{"compound": "Ba4SeTe3", "space_group": "Pmmm", "system": "under an applied pressure of 6 GPa", "method": "r2SCAN", "wavenumber of the lowest-lying optical phonon at the Brillouin zone centre (negative if imaginary) [1/cm]": 38.06, "orientationally averaged electronic relative permittivity ε_r,∞": 5.732, "direction-averaged n(0)": 2.394}
{"compound": "WInO4", "space_group": "Cmmm", "system": "+2% biaxial strain parallel to (001)", "method": "r2SCAN", "wavenumber of the lowest-lying optical phonon at the Brillouin zone centre (negative if imaginary) [1/cm]": 102.2}
{"compound": "Cu2GaAlS4", "space_group": "I-42m", "method": "r2SCAN", "wavenumber of the lowest-lying optical phonon at the Brillouin zone centre (negative if imaginary) [1/cm]": 91.79, "orientationally averaged electronic relative permittivity ε_r,∞": 6.587, "direction-averaged n(0)": 2.566}
{"compound": "Sr4ZnTl", "space_group": "P4/mmm", "method": "AM05", "wavenumber of the lowest-lying optical phonon at the Brillouin zone centre (negative if imaginary) [1/cm]": 38.74}
{"compound": "AuAlSe2", "space_group": "P-4m2", "method": "rev-vdW-DF2", "wavenumber of the lowest-lying optical phonon at the Brillouin zone centre (negative if imaginary) [1/cm]": -93.37}
{"compound": "LaZrNi2", "space_group": "Amm2", "method": "PBEsol", "wavenumber of the lowest-lying optical phonon at the Brillouin zone centre (negative if imaginary) [1/cm]": 86.44}
{"compound": "In3AlAs3Sb", "space_group": "Pm", "method": "r2SCAN", "wavenumber of the lowest-lying optical phonon at the Brillouin zone centre (negative if imaginary) [1/cm]": 36.54}
{"compound": "NiPt2Pd", "space_group": "P4/mmm", "method": "EAM (force field)", "wavenumber of the lowest-lying optical phonon at the Brillouin zone centre (negative if imaginary) [1/cm]": 75.33}
{"compound": "NbPt2Al", "space_group": "P4/mmm", "method": "SevenNet-0 (machine-learned potential)", "wavenumber of the lowest-lying optical phonon at the Brillouin zone centre (negative if imaginary) [1/cm]": 69.82}
{"compound": "Ta2O5", "space_group": "Cmmm", "system": "+3% shear deformation between [001] and [100]", "method": "r²SCAN+D3(BJ)", "wavenumber of the lowest-lying optical phonon at the Brillouin zone centre (negative if imaginary) [1/cm]": -30.78, "orientationally averaged electronic relative permittivity ε_r,∞": 4.884, "direction-averaged n(0)": 2.210, "experiment": "unstrained Ta2O5 (phase not stated): electronic permittivity = 4.84 (refractive index squared), refractive index = 2.24 (single crystal, at 514.5 nm)"}
{"compound": "Sc3Sb2Se", "space_group": "Immm", "method": "PET-OMAD-S (machine-learned potential)", "wavenumber of the lowest-lying optical phonon at the Brillouin zone centre (negative if imaginary) [1/cm]": 57.66}
{"compound": "Fr2GeCl4", "space_group": "I4/mmm", "method": "r2SCAN", "wavenumber of the lowest-lying optical phonon at the Brillouin zone centre (negative if imaginary) [1/cm]": -140.7}
{"compound": "YNiAuZn", "space_group": "R3m", "system": "keeping the YNiCuZn lattice", "method": "HSE06", "wavenumber of the lowest-lying optical phonon at the Brillouin zone centre (negative if imaginary) [1/cm]": 99.05}
{"compound": "CsRbK2Cd4As4", "space_group": "C2/m", "system": "-1.2% uniaxial strain along [001]", "method": "r2SCAN", "wavenumber of the lowest-lying optical phonon at the Brillouin zone centre (negative if imaginary) [1/cm]": 32.26}
{"compound": "HgSn3Te3Se", "space_group": "Amm2", "system": "keeping the PbSn3Te3Se lattice", "method": "PET-OMAD-S (machine-learned potential)", "wavenumber of the lowest-lying optical phonon at the Brillouin zone centre (negative if imaginary) [1/cm]": -55.29}
{"compound": "CrMn2Ni", "space_group": "P4/mmm", "method": "PBEsol", "remark": "doubtful", "wavenumber of the lowest-lying optical phonon at the Brillouin zone centre (negative if imaginary) [1/cm]": 188.8}